Calculations on GdLuMn2I (space group P63mc) with r²SCAN+rVV10 yield a density of 7.91 g/cm^3, a formation energy with respect to competing phases of 106 meV/atom, an energy of cohesion of 3.88 eV per atom and a D(EF) of 0.32 per eV per atom.